| Crystal | Space group | Theory | Remark | Energy of mixing from Ca6Zn5Sn and Li6Zn5Sn in the Immm structure [meV/atom] |
|---|---|---|---|---|
| Li3Ca3Zn5Sn | Imm2 | PBEsol | doubtful: the cell and its end members may not have kept one structure | 54.48 |